[r2SCAN with half a core hole] amorphous InGaZnO4 of low density (5.53 g/cm³), O atom (of a hydroxyl; neighbours Ga at 1.91 Å (which has 4 O), In at 2.08 Å (5 O); H at 0.989 Å; 0.99 Å from the defect) at interstitial H (charge +1; as a hydroxyl; nearest metals Ga at 2.4 Å, Ga at 2.5 Å, In at 2.7 Å, Ga at 2.8 Å and In at 3.5 Å) (remark: such values missed their lab check; a learned potential made the glass): shift of the onset of the O K-edge absorption (relative to the same atom without the defect) = 1.38 eV, shift of the centroid of the O K-edge absorption (relative to the same atom without the defect) = 1.33 eV
[LAK with a full core hole on r2SCAN geometries] amorphous In-Ga-Zn-O (In:Ga:Zn = 2:1:3), O atom (neighbours Zn at 1.98 Å (which has 4 O), Zn at 1.98 Å (4 O), Zn at 2.09 Å (4 O), In at 2.10 Å (5 O); 2.54 Å from the defect) at an O vacancy (charge +2; the missing O was bonded to 1 In, 1 Ga and 2 Zn; nearest metals Zn at 2.1 Å, Zn at 2.3 Å, In at 2.4 Å, Ga at 2.4 Å and Zn at 3.3 Å) (remark: such values missed their lab check; a learned potential made the glass): shift of the onset of the O K-edge absorption (relative to the same atom without the defect) = -0.38 eV, shift of the centroid of the O K-edge absorption (relative to the same atom without the defect) = 0.03 eV
[r2SCAN with half a core hole] amorphous Ga-Zn oxide (Ga:Zn = 2:1), O atom (of a hydroxyl; neighbours Ga at 1.88 Å (which has 4 O), Zn at 2.02 Å (4 O); H at 0.980 Å; 0.98 Å from the defect) at interstitial H (charge +1; as a hydroxyl; nearest metals Ga at 2.4 Å, Zn at 2.4 Å, Ga at 2.6 Å, Ga at 3.1 Å and Ga at 3.3 Å) (remark: such values missed their lab check; a learned potential made the glass): shift of the onset of the O K-edge absorption (relative to the same atom without the defect) = 2.20 eV, shift of the centroid of the O K-edge absorption (relative to the same atom without the defect) = 1.36 eV
[r2SCAN with a full core hole] amorphous In-Ga-Zn-O (In:Ga:Zn = 3:1:1), O atom (neighbours Ga at 1.86 Å (which has 4 O), Ga at 2.09 Å (4 O), In at 2.17 Å (6 O), In at 2.33 Å (6 O); 2.36 Å from the defect) at an O vacancy (charge 0; the missing O was bonded to 1 In and 2 Ga; nearest metals In at 1.5 Å, Ga at 1.6 Å, Ga at 2.4 Å, Zn at 2.7 Å and In at 3.4 Å) (remark: such values missed their lab check; a learned potential made the glass): shift of the onset of the O K-edge absorption (relative to the same atom without the defect) = -0.11 eV, shift of the centroid of the O K-edge absorption (relative to the same atom without the defect) = -0.31 eV
[r2SCAN with half a core hole] amorphous oxide of Ga and Zn in the atomic ratio 5:1, O atom (of a hydroxyl; neighbours Ga at 1.91 Å (which has 5 O), Ga at 1.91 Å (6 O); H at 0.971 Å; 0.97 Å from the defect) at interstitial H (charge +1; as a hydroxyl; nearest metals Ga at 2.3 Å, Ga at 2.4 Å, Ga at 2.7 Å, Ga at 2.9 Å and Ga at 3.1 Å) (remark: such values missed their lab check; a learned potential made the glass): shift of the onset of the O K-edge absorption (relative to the same atom without the defect) = 3.01 eV, shift of the centroid of the O K-edge absorption (relative to the same atom without the defect) = 1.53 eV